Simulation summary

At the r²SCAN level, a neutral oxygen interstitial defect in Ag14GaGe [Amm2] (cell size N_atoms = 32) shows a density of states within about 0.4 eV of the Fermi energy of 0.259 states/eV per atom.
At the r²SCAN level, a neutral missing lanthanum atom (next to 2 Al, 6 Ga and 4 La) in La3Ga3Al [P-1] (cell size N_atoms = 28) shows a density of states within about 0.4 eV of the Fermi energy of 0.608 states/eV per atom.
According to HSE, Ca5Pb3 [P6_3/mcm] has a density of states within about 0.4 eV of the Fermi energy of 0.503 states/eV per atom.
At the r²SCAN level, a neutral missing tin atom (site 3 of 3) in Sn3Ge7 [Imm2] (cell size N_atoms = 30) shows a density of states within about 0.4 eV of the Fermi energy of 0.242 states/eV per atom.
According to v2-sregTM, a neutral missing scandium atom in Sc4MoAl3 [I4/mmm] (cell size N_atoms = 32) has a density of states within about 0.4 eV of the Fermi energy of 0.731 states/eV per atom.
At the HISS level, Sc3FeC3 [Cmcm] shows a density of states within about 0.4 eV of the Fermi energy of 0.274 states/eV per atom, a near-EF spin polarization of 18.07 % and a maximum local spin moment of 2.170 μ_B.
According to rSCAN, a neutral Si interstitial in IrPtSi [F-43m] (48-atom cell) has a density of states within about 0.4 eV of the Fermi energy of 0.230 states/eV per atom.
According to r²SCAN, Mn3V9Si4 [Pm-3m] has a density of states within about 0.4 eV of the Fermi energy of 1.235 states/eV per atom, a near-EF spin polarization of 34.63 % and a maximum local spin moment of 1.474 μ_B.